When AgAl [P4/mmm] is calculated with DFT (r2SCAN), the mean density of states in a window of roughly ±0.2 eV centred on EF is 0.332 states/eV per atom, the average Fermi velocity is 10.19 10⁵ m/s, the direction-averaged ωp is 8.219 eV, the ab-plane unscreened plasma frequency is 8.188 eV, the free-carrier plasma energy in the c direction is 8.282 eV and the ρ × λ (directional average) is 8.685 10⁻¹⁶ Ω m².
We ran DFT-PBEsol on CoCr₄MnSe₈ [F4̄3m] (remark: not the ground state) and found that its net magnetic moment μ is 1.28 μ_B/atom.
When CaMg₂Pt₂ [I4/mmm] (at the lattice parameters of CaMg₂Au₂) is calculated with DFT-PBEsol, the calculated E_gap is 0.00 eV.
We ran DFT (r2SCAN) on GeSi3O8 [Cmmm] (remark: without LO-TO splitting) and found that its highest phonon wavenumber at q = 0 (without LO–TO splitting) is 933 cm^-1.